First-principles data

SrAl2O4 (No. 5), mobile electrons | HSE06 + spin-orbit coupling | Seebeck coefficient at 300 K (doping 1e+18 per cm³): -385 μV/K | Seebeck coefficient at 300 K (doping 1e+19 per cm³): -196 μV/K | Seebeck coefficient at 300 K (doping 1e+20 per cm³): -60 μV/K
orthorhombic CsH2AsO4, holes in the valence band | r²SCAN + spin-orbit coupling (remark: The holes are so heavy that they may hop rather than move in bands, which the calculation assumes) | Seebeck coefficient at 300 K (doping 1e+18 per cm³): 766 μV/K | Seebeck coefficient at 300 K (doping 1e+19 per cm³): 567 μV/K | Seebeck coefficient at 300 K (doping 1e+20 per cm³): 370 μV/K | Seebeck coefficient at 300 K (doping 1e+21 per cm³): 180 μV/K